Relaxed structures from a DFT study of an Al vacancy near the interface of pseudomorphic Al0.5Ga0.5N on GaN(0001)

They can include metastable forms and reference structures, such as a clean host or a free molecule. Learned potentials proposed many of the starting structures, and made any amorphous part.

A periodic cell (Al39Ga120N160, charge +2, net moment 1 μB), relaxed in HSE06:
319
Lattice="12.7344 0 0 0 11.0283 0 0 0 25.6158" pbc="T T T"
N 0.004 1.84 0.731
N 3.186 1.839 0.688
N 6.372 1.842 0.731
N 9.55 1.838 0.685
N 1.594 4.594 0.686
N 4.782 4.597 0.731
N 7.959 4.595 0.686
N 11.146 4.597 0.729
N 0 7.351 0.684
N 3.19 7.353 0.729
N 6.368 7.35 0.684
N 9.554 7.353 0.729
N 1.596 10.111 0.731
N 4.777 10.11 0.684
N 7.964 10.112 0.727
N 11.143 10.109 0.685
Ga 4.774 0.918 1.338
Ga 11.139 0.917 1.336
Ga 0.006 3.68 1.349
Ga 3.181 3.675 1.339
Ga 9.548 3.675 1.338
Ga 1.588 6.432 1.335
Ga 7.957 6.431 1.338
Ga 11.15 6.437 1.349
Ga 3.191 9.194 1.347
Ga 6.365 9.189 1.333
Ga 9.558 9.194 1.348
Ga 12.731 9.188 1.336
Ga 1.598 0.923 1.35
Ga 7.966 0.923 1.35
Ga 6.375 3.681 1.353
Ga 4.783 6.437 1.351
N 1.588 0.927 3.309
N 4.771 0.926 3.304
N 7.956 0.928 3.311
N 11.137 0.925 3.299
N 3.178 3.683 3.304
N 6.365 3.683 3.315
N 9.544 3.682 3.303
N 12.731 3.683 3.307
N 1.584 6.438 3.298
N 4.773 6.439 3.311
N 7.954 6.437 3.302
N 11.141 6.44 3.306
N 3.181 9.198 3.305
N 6.362 9.196 3.297
N 9.549 9.198 3.306
N 12.727 9.196 3.299
Ga 3.178 1.845 3.93
Ga 6.363 1.845 3.934
Ga 9.549 1.845 3.931
Ga 12.727 1.846 3.931
Ga 1.584 4.604 3.931
Ga 4.77 4.601 3.932
Ga 7.956 4.602 3.936
Ga 11.137 4.602 3.928
Ga 3.175 7.359 3.924
Ga 6.364 7.361 3.927
Ga 9.549 7.359 3.926
Ga 12.729 7.36 3.932
Ga 1.585 10.116 3.926
Ga 4.771 10.116 3.927
Ga 7.955 10.115 3.926
Ga 11.14 10.118 3.932
N 3.17 1.849 5.896
N 6.359 1.851 5.912
N 9.543 1.851 5.897
N 12.721 1.853 5.899
N 1.575 4.607 5.898
N 4.764 4.605 5.909
N 7.948 4.607 5.909
N 11.13 4.606 5.894
N 3.168 7.365 5.89
N 6.357 7.368 5.89
N 9.545 7.365 5.891
N 12.721 7.364 5.896
N 1.579 10.122 5.892
N 4.764 10.121 5.892
N 7.951 10.122 5.892
N 11.134 10.126 5.896
Ga 1.575 0.93 6.517
Ga 4.758 0.927 6.508
Ga 7.959 0.927 6.516
Ga 11.132 0.933 6.526
Ga 3.161 3.686 6.509
Ga 6.357 3.69 6.523
Ga 9.546 3.687 6.516
Ga 12.716 3.689 6.526
Ga 1.577 6.447 6.517
Ga 11.132 6.442 6.523
Ga 4.761 6.455 6.503
Ga 7.951 6.456 6.507
Ga 3.169 9.204 6.512
Ga 6.358 9.207 6.511
Ga 9.544 9.203 6.515
Ga 12.722 9.202 6.518
N 1.57 0.937 8.487
N 4.752 0.932 8.482
N 7.958 0.932 8.495
N 11.121 0.943 8.497
N 3.148 3.689 8.483
N 6.351 3.697 8.543
N 9.538 3.691 8.489
N 12.703 3.694 8.502
N 1.571 6.449 8.484
N 11.127 6.438 8.493
N 4.753 6.463 8.475
N 7.946 6.466 8.472
N 3.164 9.21 8.482
N 6.353 9.213 8.475
N 9.541 9.21 8.479
N 12.716 9.206 8.483
Ga 4.715 4.636 9.05
Ga 6.353 1.814 9.06
Ga 3.159 1.85 9.101
Ga 9.541 1.866 9.131
Ga 12.714 1.855 9.118
Ga 1.555 4.617 9.109
Ga 7.982 4.649 9.072
Ga 11.114 4.609 9.14
Ga 3.154 7.376 9.101
Ga 6.353 7.379 9.097
Ga 9.544 7.377 9.111
Ga 12.713 7.37 9.109
Ga 1.569 10.126 9.106
Ga 4.758 10.118 9.101
Ga 7.95 10.113 9.107
Ga 11.129 10.13 9.109
N 6.337 7.382 11.045
N 6.352 1.844 11.092
N 3.167 1.859 11.074
N 9.527 1.889 11.122
N 12.712 1.86 11.087
N 1.552 4.614 11.081
N 4.725 4.623 11.079
N 11.07 4.597 11.136
N 7.941 4.652 11.083
N 3.153 7.371 11.071
N 9.542 7.375 11.058
N 12.713 7.369 11.074
N 1.569 10.131 11.073
N 4.759 10.136 11.067
N 7.942 10.121 11.075
N 11.131 10.142 11.07
Ga 6.348 3.711 11.259
Ga 1.567 0.936 11.7
Ga 4.742 0.931 11.692
Ga 7.964 0.916 11.69
Ga 11.127 0.939 11.72
Ga 3.131 3.687 11.685
Ga 12.688 3.693 11.713
Ga 1.561 6.455 11.705
Ga 4.759 6.483 11.667
Ga 11.117 6.457 11.708
Ga 3.161 9.216 11.68
Ga 6.347 9.206 11.708
Ga 9.55 9.204 11.698
Ga 12.713 9.208 11.706
Ga 9.459 3.716 11.79
Ga 7.937 6.507 11.769
N 4.786 6.492 13.63
N 7.921 6.674 13.625
N 3.191 9.241 13.643
N 9.62 9.257 13.647
N 4.741 0.944 13.676
N 8.006 0.91 13.651
N 11.111 0.932 13.692
N 1.618 0.966 13.66
N 3.117 3.677 13.669
N 12.693 3.712 13.675
N 1.549 6.429 13.681
N 11.168 6.467 13.664
N 6.294 9.231 13.677
N 12.706 9.191 13.678
N 9.362 3.677 13.917
Al 6.386 7.386 14.238
Ga 9.534 7.376 14.243
Al 9.547 1.773 14.329
Al 3.166 1.853 14.279
Ga 12.727 1.857 14.295
Al 1.51 4.617 14.265
Ga 11.104 4.659 14.345
Ga 3.138 7.415 14.272
Al 12.72 7.373 14.266
Ga 7.979 10.037 14.267
Ga 1.575 10.136 14.28
Al 4.742 10.103 14.266
Al 11.157 10.126 14.269
Ga 6.405 1.531 14.377
Ga 4.46 4.809 14.363
N 8.087 3.975 14.538
N 8.065 4.365 15.905
N 6.346 7.315 16.137
N 0.047 1.85 16.246
N 3.165 1.815 16.162
N 6.409 1.806 16.234
N 9.553 1.756 16.198
N 1.588 4.571 16.154
N 4.845 4.596 16.19
N 12.723 7.327 16.159
N 3.231 7.359 16.222
N 9.616 7.359 16.214
N 1.634 10.122 16.234
N 4.748 10.083 16.156
N 8.001 10.102 16.225
N 11.135 10.075 16.163
N 11.217 4.609 16.272
Al 6.411 3.633 16.733
Ga 7.993 6.426 16.681
Al 1.606 0.91 16.815
Ga 4.746 0.884 16.84
Al 8.007 0.874 16.842
Ga 11.177 0.874 16.837
Ga 3.173 3.645 16.832
Ga 9.65 3.599 16.829
Al 0.042 3.668 16.825
Ga 1.595 6.426 16.817
Al 11.174 6.439 16.817
Al 4.808 6.453 16.811
Ga 0.01 9.173 16.817
Al 3.195 9.186 16.811
Ga 6.372 9.171 16.806
Al 9.58 9.176 16.801
N 6.441 3.687 18.616
N 1.647 0.929 18.699
N 8.009 0.918 18.708
N 0.062 3.683 18.706
N 4.824 6.435 18.68
N 7.947 6.365 18.663
N 11.2 6.444 18.699
N 3.235 9.198 18.694
N 9.6 9.194 18.689
N 4.762 0.89 18.77
N 11.136 0.884 18.779
N 3.181 3.648 18.762
N 9.543 3.638 18.754
N 1.58 6.405 18.763
N 6.352 9.153 18.753
N 12.723 9.161 18.767
Ga 6.398 1.835 19.336
Ga 4.818 4.587 19.328
Al 7.979 4.575 19.319
Ga 11.179 4.594 19.347
Al 0.014 7.341 19.347
Ga 3.208 7.347 19.346
Al 6.39 7.322 19.307
Ga 9.57 7.333 19.316
Al 4.788 10.086 19.346
Ga 7.984 10.088 19.349
Al 11.154 10.086 19.349
Ga 0.031 1.83 19.357
Al 3.193 1.822 19.353
Al 9.568 1.813 19.351
Al 1.608 4.586 19.351
Ga 1.617 10.103 19.35
N 3.164 1.81 21.232
N 9.53 1.808 21.23
N 1.576 4.567 21.232
N 7.937 4.564 21.203
N 6.356 7.315 21.198
N 12.716 7.323 21.23
N 4.757 10.079 21.227
N 11.12 10.076 21.232
N 0.046 1.846 21.305
N 6.412 1.854 21.284
N 4.83 4.6 21.277
N 11.187 4.602 21.295
N 3.233 7.36 21.294
N 9.587 7.354 21.274
N 1.638 10.119 21.3
N 8.001 10.115 21.296
Al 1.612 0.914 21.88
Ga 4.782 0.905 21.873
Al 7.977 0.913 21.871
Ga 11.146 0.902 21.877
Al 0.021 3.671 21.877
Ga 3.193 3.663 21.874
Al 6.391 3.672 21.872
Ga 9.554 3.662 21.87
Ga 1.597 6.42 21.877
Al 4.802 6.427 21.862
Ga 7.963 6.414 21.866
Al 11.159 6.429 21.867
Ga 0.004 9.175 21.877
Al 3.204 9.185 21.875
Ga 6.372 9.167 21.867
Al 9.568 9.179 21.869
N 1.637 0.936 23.768
N 4.753 0.896 23.824
N 8.001 0.935 23.761
N 11.117 0.895 23.828
N 0.045 3.693 23.766
N 3.163 3.654 23.825
N 6.413 3.692 23.759
N 9.524 3.653 23.822
N 1.568 6.41 23.827
N 4.823 6.447 23.754
N 7.933 6.407 23.818
N 11.184 6.45 23.759
N 3.228 9.206 23.764
N 6.342 9.162 23.82
N 9.594 9.203 23.76
N 12.71 9.167 23.827
Ga 0.014 1.838 24.397
Al 3.19 1.833 24.406
Ga 6.382 1.838 24.397
Al 9.554 1.832 24.403
Al 1.598 4.59 24.405
Ga 4.792 4.596 24.396
Al 7.964 4.589 24.405
Ga 11.156 4.596 24.394
Al 0.004 7.346 24.403
Al 6.372 7.344 24.402
Ga 3.201 7.351 24.394
Ga 9.564 7.35 24.395
Ga 1.606 10.108 24.398
Al 4.781 10.103 24.402
Ga 7.973 10.107 24.392
Al 11.146 10.102 24.403

A periodic cell (Al39Ga120N160, charge +2, net moment 1 μB), relaxed in HSE06:
319
Lattice="12.7344 0 0 0 11.0283 0 0 0 25.6158" pbc="T T T"
N 0.004 1.84 0.731
N 3.186 1.839 0.688
N 6.372 1.842 0.732
N 9.551 1.838 0.686
N 1.594 4.594 0.687
N 4.782 4.597 0.731
N 7.959 4.595 0.687
N 11.146 4.597 0.729
N 0 7.351 0.684
N 3.19 7.353 0.729
N 6.369 7.35 0.685
N 9.554 7.353 0.729
N 1.597 10.111 0.732
N 4.777 10.11 0.684
N 7.964 10.112 0.728
N 11.143 10.109 0.685
Ga 4.774 0.918 1.338
Ga 11.14 0.917 1.336
Ga 0.007 3.68 1.349
Ga 3.181 3.675 1.339
Ga 9.548 3.675 1.338
Ga 1.589 6.432 1.335
Ga 7.957 6.431 1.338
Ga 11.15 6.437 1.349
Ga 3.191 9.194 1.348
Ga 6.365 9.189 1.334
Ga 9.558 9.194 1.349
Ga 12.731 9.188 1.336
Ga 1.598 0.923 1.35
Ga 7.966 0.923 1.351
Ga 6.375 3.681 1.354
Ga 4.783 6.437 1.351
N 1.588 0.927 3.309
N 4.771 0.926 3.304
N 7.956 0.928 3.311
N 11.137 0.925 3.3
N 3.178 3.683 3.305
N 6.365 3.683 3.315
N 9.544 3.682 3.303
N 12.731 3.683 3.308
N 1.584 6.438 3.299
N 4.773 6.439 3.311
N 7.954 6.437 3.302
N 11.141 6.44 3.306
N 3.181 9.198 3.306
N 6.362 9.196 3.297
N 9.549 9.198 3.307
N 12.728 9.196 3.299
Ga 3.178 1.845 3.93
Ga 6.363 1.845 3.934
Ga 9.549 1.845 3.932
Ga 12.727 1.846 3.931
Ga 1.584 4.604 3.931
Ga 4.77 4.601 3.932
Ga 7.956 4.602 3.936
Ga 11.138 4.602 3.928
Ga 3.175 7.359 3.924
Ga 6.364 7.361 3.927
Ga 9.549 7.359 3.927
Ga 12.729 7.36 3.932
Ga 1.585 10.116 3.927
Ga 4.771 10.116 3.928
Ga 7.955 10.115 3.926
Ga 11.14 10.118 3.932
N 3.17 1.849 5.896
N 6.359 1.851 5.912
N 9.543 1.851 5.898
N 12.721 1.853 5.899
N 1.575 4.607 5.898
N 4.764 4.605 5.909
N 7.948 4.607 5.909
N 11.13 4.606 5.894
N 3.168 7.365 5.89
N 6.357 7.368 5.891
N 9.545 7.365 5.892
N 12.722 7.364 5.896
N 1.579 10.122 5.893
N 4.764 10.121 5.892
N 7.951 10.122 5.892
N 11.134 10.126 5.896
Ga 1.575 0.93 6.517
Ga 4.758 0.927 6.508
Ga 7.959 0.927 6.516
Ga 11.132 0.933 6.526
Ga 3.161 3.686 6.509
Ga 6.357 3.69 6.523
Ga 9.546 3.687 6.516
Ga 12.716 3.689 6.526
Ga 1.577 6.447 6.517
Ga 11.132 6.442 6.523
Ga 4.761 6.455 6.504
Ga 7.951 6.456 6.508
Ga 3.169 9.204 6.513
Ga 6.358 9.207 6.512
Ga 9.544 9.203 6.515
Ga 12.722 9.202 6.518
N 1.57 0.937 8.487
N 4.752 0.932 8.482
N 7.958 0.932 8.496
N 11.121 0.943 8.497
N 3.148 3.689 8.484
N 6.351 3.697 8.543
N 9.538 3.691 8.489
N 12.703 3.694 8.502
N 1.571 6.449 8.484
N 11.127 6.438 8.493
N 4.753 6.463 8.475
N 7.947 6.466 8.472
N 3.164 9.21 8.482
N 6.353 9.213 8.475
N 9.541 9.21 8.48
N 12.717 9.206 8.483
Ga 4.715 4.636 9.05
Ga 6.353 1.814 9.06
Ga 3.159 1.85 9.101
Ga 9.541 1.866 9.132
Ga 12.714 1.855 9.118
Ga 1.556 4.617 9.109
Ga 7.983 4.649 9.072
Ga 11.114 4.609 9.141
Ga 3.154 7.376 9.101
Ga 6.353 7.379 9.097
Ga 9.544 7.377 9.111
Ga 12.714 7.37 9.109
Ga 1.569 10.126 9.106
Ga 4.758 10.117 9.101
Ga 7.95 10.113 9.107
Ga 11.13 10.13 9.109
N 6.337 7.382 11.045
N 6.353 1.844 11.092
N 3.167 1.859 11.075
N 9.528 1.889 11.122
N 12.713 1.86 11.088
N 1.552 4.614 11.081
N 4.725 4.623 11.08
N 11.07 4.597 11.137
N 7.941 4.652 11.083
N 3.153 7.371 11.071
N 9.542 7.375 11.058
N 12.713 7.369 11.074
N 1.569 10.131 11.074
N 4.759 10.136 11.068
N 7.942 10.121 11.075
N 11.131 10.142 11.071
Ga 6.348 3.711 11.259
Ga 1.567 0.936 11.7
Ga 4.743 0.931 11.692
Ga 7.964 0.916 11.691
Ga 11.127 0.939 11.72
Ga 3.131 3.687 11.685
Ga 12.688 3.693 11.713
Ga 1.561 6.455 11.705
Ga 4.759 6.483 11.667
Ga 11.117 6.457 11.709
Ga 3.161 9.216 11.681
Ga 6.347 9.206 11.708
Ga 9.55 9.204 11.698
Ga 12.713 9.208 11.706
Ga 9.459 3.716 11.79
Ga 7.937 6.507 11.769
N 4.786 6.492 13.63
N 7.921 6.674 13.625
N 3.191 9.241 13.643
N 9.62 9.257 13.647
N 4.742 0.944 13.676
N 8.006 0.91 13.651
N 11.111 0.932 13.692
N 1.618 0.966 13.661
N 3.117 3.677 13.669
N 12.693 3.712 13.675
N 1.549 6.429 13.681
N 11.168 6.467 13.664
N 6.294 9.231 13.677
N 12.706 9.191 13.678
N 9.362 3.677 13.917
Al 6.386 7.386 14.238
Ga 9.535 7.376 14.243
Al 9.548 1.773 14.33
Al 3.166 1.853 14.28
Ga 12.727 1.857 14.296
Al 1.51 4.617 14.266
Ga 11.104 4.659 14.345
Ga 3.139 7.415 14.272
Al 12.72 7.373 14.266
Ga 7.979 10.037 14.268
Ga 1.575 10.136 14.28
Al 4.742 10.103 14.266
Al 11.157 10.126 14.269
Ga 6.406 1.531 14.378
Ga 4.46 4.809 14.363
N 8.088 3.975 14.538
N 8.065 4.365 15.905
N 6.346 7.315 16.138
N 0.047 1.85 16.247
N 3.165 1.815 16.162
N 6.409 1.806 16.234
N 9.553 1.756 16.198
N 1.588 4.571 16.154
N 4.845 4.596 16.191
N 12.724 7.328 16.16
N 3.231 7.359 16.222
N 9.616 7.359 16.214
N 1.635 10.122 16.234
N 4.748 10.083 16.156
N 8.001 10.102 16.225
N 11.135 10.075 16.163
N 11.217 4.609 16.273
Al 6.411 3.633 16.733
Ga 7.993 6.426 16.681
Al 1.606 0.91 16.816
Ga 4.746 0.884 16.84
Al 8.008 0.874 16.842
Ga 11.177 0.874 16.837
Ga 3.174 3.645 16.832
Ga 9.651 3.599 16.829
Al 0.042 3.668 16.826
Ga 1.595 6.426 16.817
Al 11.174 6.439 16.817
Al 4.808 6.453 16.811
Ga 0.01 9.173 16.818
Al 3.195 9.186 16.811
Ga 6.372 9.171 16.806
Al 9.58 9.177 16.802
N 6.441 3.687 18.616
N 1.647 0.929 18.7
N 8.01 0.918 18.708
N 0.063 3.683 18.706
N 4.824 6.435 18.681
N 7.947 6.365 18.663
N 11.2 6.444 18.699
N 3.235 9.198 18.694
N 9.6 9.194 18.69
N 4.762 0.89 18.771
N 11.136 0.884 18.78
N 3.181 3.648 18.762
N 9.543 3.638 18.754
N 1.58 6.405 18.764
N 6.352 9.153 18.753
N 12.723 9.161 18.767
Ga 6.398 1.835 19.337
Ga 4.818 4.587 19.329
Al 7.979 4.575 19.319
Ga 11.179 4.594 19.348
Al 0.014 7.341 19.348
Ga 3.209 7.347 19.346
Al 6.39 7.322 19.307
Ga 9.57 7.333 19.316
Al 4.788 10.086 19.346
Ga 7.984 10.088 19.35
Al 11.154 10.086 19.349
Ga 0.031 1.83 19.358
Al 3.193 1.822 19.354
Al 9.568 1.813 19.351
Al 1.608 4.586 19.351
Ga 1.617 10.103 19.35
N 3.164 1.81 21.232
N 9.53 1.808 21.23
N 1.577 4.567 21.232
N 7.938 4.564 21.203
N 6.356 7.315 21.198
N 12.716 7.323 21.231
N 4.757 10.079 21.227
N 11.12 10.076 21.232
N 0.046 1.846 21.305
N 6.413 1.854 21.284
N 4.83 4.6 21.278
N 11.187 4.602 21.295
N 3.233 7.36 21.294
N 9.587 7.354 21.274
N 1.638 10.119 21.3
N 8.002 10.116 21.296
Al 1.612 0.914 21.881
Ga 4.782 0.905 21.873
Al 7.978 0.913 21.871
Ga 11.147 0.902 21.877
Al 0.021 3.671 21.878
Ga 3.193 3.663 21.874
Al 6.391 3.672 21.872
Ga 9.554 3.662 21.871
Ga 1.597 6.42 21.877
Al 4.802 6.427 21.862
Ga 7.963 6.414 21.867
Al 11.159 6.429 21.867
Ga 0.004 9.175 21.877
Al 3.204 9.185 21.876
Ga 6.372 9.167 21.867
Al 9.568 9.179 21.869
N 1.638 0.936 23.768
N 4.753 0.896 23.824
N 8.001 0.935 23.761
N 11.117 0.895 23.828
N 0.045 3.693 23.766
N 3.163 3.654 23.825
N 6.413 3.692 23.76
N 9.524 3.653 23.822
N 1.569 6.41 23.827
N 4.823 6.447 23.754
N 7.934 6.407 23.819
N 11.184 6.45 23.759
N 3.229 9.206 23.764
N 6.342 9.162 23.82
N 9.594 9.203 23.76
N 12.71 9.167 23.828
Ga 0.014 1.838 24.398
Al 3.19 1.833 24.406
Ga 6.382 1.838 24.397
Al 9.554 1.832 24.404
Al 1.598 4.59 24.405
Ga 4.792 4.596 24.397
Al 7.964 4.589 24.405
Ga 11.156 4.596 24.395
Al 0.004 7.346 24.403
Al 6.373 7.344 24.403
Ga 3.201 7.351 24.394
Ga 9.564 7.35 24.395
Ga 1.606 10.108 24.398
Al 4.781 10.103 24.402
Ga 7.973 10.107 24.392
Al 11.146 10.102 24.404

A periodic cell (Al39Ga120N160, charge +1), relaxed in HSE06:
319
Lattice="12.7344 0 0 0 11.0283 0 0 0 25.6158" pbc="T T T"
N 0.002 1.84 0.731
N 3.182 1.837 0.687
N 6.369 1.84 0.731
N 9.549 1.838 0.687
N 1.59 4.594 0.687
N 4.778 4.596 0.731
N 7.957 4.594 0.687
N 11.144 4.596 0.731
N 3.186 7.354 0.731
N 6.366 7.351 0.687
N 9.553 7.353 0.731
N 12.732 7.351 0.687
N 1.594 10.111 0.73
N 4.774 10.109 0.687
N 7.961 10.111 0.732
N 11.141 10.109 0.687
Ga 4.771 0.917 1.338
Ga 11.138 0.917 1.338
Ga 3.179 3.674 1.338
Ga 9.546 3.674 1.338
Ga 1.587 6.431 1.338
Ga 7.954 6.43 1.339
Ga 6.362 9.188 1.338
Ga 12.73 9.188 1.338
Ga 1.597 0.922 1.351
Ga 7.964 0.923 1.352
Ga 0.005 3.679 1.351
Ga 6.372 3.68 1.352
Ga 4.781 6.436 1.352
Ga 11.148 6.436 1.352
Ga 3.188 9.194 1.351
Ga 9.556 9.193 1.351
N 1.594 0.92 3.306
N 4.774 0.919 3.298
N 7.961 0.921 3.307
N 11.141 0.918 3.298
N 0.002 3.678 3.306
N 3.182 3.676 3.298
N 6.37 3.678 3.307
N 9.549 3.676 3.299
N 1.59 6.433 3.297
N 4.777 6.435 3.307
N 7.957 6.432 3.299
N 11.145 6.435 3.307
N -0.001 9.19 3.297
N 3.185 9.192 3.306
N 6.365 9.189 3.298
N 9.553 9.191 3.306
Ga 0 1.838 3.929
Ga 3.184 1.839 3.932
Ga 6.366 1.838 3.93
Ga 9.553 1.839 3.933
Ga 1.593 4.597 3.932
Ga 4.775 4.595 3.93
Ga 7.96 4.596 3.934
Ga 11.142 4.595 3.929
Ga 0.002 7.354 3.932
Ga 3.182 7.353 3.928
Ga 6.369 7.353 3.933
Ga 9.55 7.352 3.929
Ga 1.591 10.109 3.93
Ga 4.776 10.11 3.932
Ga 7.958 10.109 3.928
Ga 11.144 10.11 3.932
N 0.001 1.838 5.889
N 3.183 1.838 5.891
N 6.366 1.839 5.892
N 9.552 1.839 5.894
N 1.593 4.596 5.891
N 4.776 4.595 5.892
N 7.96 4.596 5.896
N 11.143 4.595 5.892
N 0.002 7.354 5.891
N 3.182 7.353 5.889
N 6.368 7.353 5.894
N 9.55 7.353 5.892
N 1.592 10.11 5.891
N 4.775 10.11 5.892
N 7.959 10.109 5.888
N 11.144 10.11 5.891
Ga 1.592 0.919 6.52
Ga 4.774 0.919 6.517
Ga 7.959 0.917 6.514
Ga 11.146 0.919 6.517
Ga 0.002 3.675 6.516
Ga 3.183 3.676 6.517
Ga 6.367 3.676 6.518
Ga 9.552 3.676 6.518
Ga 1.592 6.434 6.518
Ga 4.773 6.435 6.514
Ga 7.96 6.435 6.518
Ga 11.145 6.435 6.514
Ga 0.002 9.191 6.519
Ga 3.182 9.191 6.519
Ga 6.367 9.193 6.516
Ga 9.551 9.192 6.516
N 1.592 0.919 8.483
N 4.772 0.919 8.478
N 7.959 0.915 8.477
N 11.146 0.918 8.477
N 0.003 3.675 8.479
N 3.182 3.675 8.477
N 6.367 3.676 8.489
N 9.552 3.676 8.485
N 1.592 6.434 8.479
N 4.771 6.436 8.476
N 7.959 6.434 8.485
N 11.146 6.435 8.476
N 0.002 9.191 8.48
N 3.182 9.191 8.482
N 6.366 9.194 8.477
N 9.551 9.194 8.479
Ga 0.001 1.838 9.109
Ga 3.184 1.839 9.107
Ga 6.365 1.829 9.098
Ga 9.553 1.83 9.095
Ga 1.593 4.597 9.104
Ga 4.767 4.599 9.098
Ga 7.961 4.596 9.096
Ga 11.15 4.598 9.097
Ga 0.004 7.355 9.105
Ga 3.18 7.354 9.109
Ga 6.361 7.358 9.095
Ga 9.557 7.356 9.097
Ga 1.591 10.11 9.11
Ga 4.773 10.11 9.105
Ga 7.958 10.107 9.108
Ga 11.147 10.11 9.104
N 3.186 1.842 11.07
N 6.367 1.827 11.063
N 9.553 1.828 11.056
N 12.732 1.838 11.075
N 1.595 4.599 11.066
N 4.767 4.601 11.062
N 7.963 4.597 11.092
N 11.149 4.6 11.06
N 0.004 7.354 11.069
N 3.179 7.352 11.075
N 6.36 7.358 11.056
N 9.558 7.355 11.061
N 1.589 10.11 11.075
N 4.774 10.111 11.067
N 7.956 10.104 11.077
N 11.148 10.109 11.066
Ga 6.362 3.673 11.64
Ga 1.594 0.921 11.698
Ga 4.77 0.916 11.703
Ga 7.962 0.916 11.691
Ga 11.145 0.913 11.702
Ga 0.006 3.678 11.691
Ga 3.179 3.677 11.703
Ga 9.56 3.669 11.653
Ga 1.589 6.432 11.706
Ga 4.773 6.437 11.691
Ga 7.957 6.444 11.653
Ga 11.149 6.436 11.688
Ga 0.001 9.189 11.706
Ga 3.182 9.193 11.696
Ga 6.359 9.192 11.702
Ga 9.557 9.194 11.691
N 6.14 3.545 13.568
N 9.794 3.498 13.588
N 7.926 6.734 13.588
N 1.623 0.937 13.657
N 4.73 0.892 13.678
N 7.99 0.927 13.658
N 11.133 0.882 13.677
N 0.048 3.69 13.652
N 3.138 3.66 13.678
N 1.56 6.414 13.68
N 4.795 6.457 13.658
N 11.181 6.455 13.655
N 3.207 9.206 13.656
N 6.32 9.198 13.678
N 9.592 9.227 13.654
N 12.711 9.168 13.679
Al 9.564 1.75 14.289
Ga 0.01 1.838 14.276
Al 3.177 1.84 14.263
Ga 6.367 1.768 14.302
Al 1.591 4.599 14.265
Ga 4.717 4.633 14.303
Ga 11.206 4.627 14.298
Al 0.011 7.356 14.264
Ga 3.167 7.362 14.279
Al 6.294 7.404 14.289
Ga 9.613 7.39 14.298
Ga 1.593 10.114 14.277
Al 4.752 10.112 14.265
Ga 7.959 10.097 14.279
Al 11.162 10.102 14.265
N 3.148 1.821 16.161
N 6.391 1.842 16.243
N 9.518 1.807 16.168
N 0.028 1.856 16.235
N 1.557 4.579 16.16
N 4.792 4.614 16.243
N 11.179 4.615 16.241
N 6.323 7.338 16.169
N 12.701 7.332 16.161
N 3.21 7.368 16.238
N 9.587 7.375 16.241
N 1.619 10.126 16.236
N 4.736 10.088 16.161
N 7.986 10.124 16.237
N 11.114 10.088 16.161
N 7.925 4.575 16.428
Al 1.595 0.92 16.805
Ga 4.749 0.904 16.818
Al 7.962 0.916 16.821
Ga 11.146 0.904 16.818
Al 6.31 3.643 16.829
Ga 9.592 3.641 16.823
Al 0.014 3.676 16.811
Ga 3.157 3.666 16.818
Ga 1.58 6.428 16.815
Al 4.771 6.439 16.822
Al 11.154 6.439 16.82
Ga 7.949 6.486 16.823
Al 3.182 9.192 16.809
Ga 6.35 9.198 16.82
Al 9.56 9.204 16.812
Ga 12.729 9.183 16.814
N 1.625 0.939 18.697
N 7.992 0.937 18.705
N 0.034 3.695 18.7
N 6.391 3.69 18.71
N 4.807 6.453 18.706
N 11.176 6.453 18.704
N 3.216 9.209 18.699
N 9.585 9.211 18.7
N 4.74 0.899 18.77
N 11.112 0.899 18.769
N 3.149 3.657 18.77
N 9.526 3.653 18.775
N 1.559 6.414 18.769
N 7.926 6.424 18.775
N 6.333 9.174 18.77
N 12.702 9.171 18.768
Ga 0.01 1.842 19.347
Al 3.174 1.834 19.345
Al 9.546 1.827 19.35
Al 1.584 4.593 19.346
Al 7.952 4.591 19.338
Ga 3.187 7.359 19.348
Al 12.73 7.35 19.346
Ga 1.599 10.115 19.345
Al 4.765 10.105 19.347
Al 11.139 10.104 19.346
Ga 6.373 1.833 19.355
Ga 4.773 4.604 19.355
Ga 11.157 4.602 19.353
Al 6.354 7.353 19.351
Ga 9.564 7.362 19.353
Ga 7.967 10.111 19.351
N 3.148 1.818 21.232
N 9.516 1.817 21.234
N 1.556 4.575 21.233
N 7.924 4.575 21.227
N 6.331 7.333 21.235
N 12.699 7.332 21.233
N 4.739 10.089 21.233
N 11.107 10.089 21.233
N 0.03 1.856 21.301
N 6.397 1.854 21.304
N 4.804 4.613 21.305
N 11.173 4.613 21.304
N 3.213 7.37 21.302
N 9.581 7.37 21.304
N 1.622 10.127 21.3
N 7.989 10.126 21.303
Al 1.597 0.922 21.876
Ga 4.763 0.912 21.877
Al 7.965 0.921 21.879
Ga 11.133 0.913 21.876
Al 0.006 3.679 21.877
Ga 3.171 3.669 21.877
Al 6.373 3.68 21.875
Ga 9.54 3.67 21.875
Ga 1.581 6.427 21.876
Al 4.779 6.438 21.878
Ga 7.948 6.427 21.875
Al 11.149 6.437 21.878
Al 3.188 9.194 21.876
Ga 6.356 9.185 21.878
Al 9.556 9.194 21.878
Ga 12.724 9.184 21.875
N 1.627 0.94 23.767
N 4.741 0.9 23.83
N 7.994 0.94 23.768
N 11.109 0.9 23.829
N 0.035 3.697 23.767
N 3.15 3.657 23.83
N 6.403 3.697 23.766
N 9.517 3.657 23.828
N 1.558 6.414 23.829
N 7.925 6.413 23.828
N 4.81 6.454 23.768
N 11.178 6.454 23.768
N 3.219 9.211 23.767
N 6.333 9.171 23.83
N 9.586 9.211 23.768
N 12.7 9.171 23.829
Ga 0.006 1.841 24.398
Al 3.179 1.836 24.407
Ga 6.373 1.842 24.398
Al 9.547 1.836 24.406
Al 1.588 4.593 24.407
Ga 4.781 4.598 24.398
Al 7.955 4.593 24.406
Ga 11.148 4.598 24.398
Ga 3.189 7.356 24.398
Al 6.364 7.35 24.406
Ga 9.556 7.355 24.398
Al 12.731 7.351 24.406
Ga 1.597 10.113 24.398
Al 4.771 10.107 24.407
Ga 7.965 10.113 24.399
Al 11.139 10.107 24.407
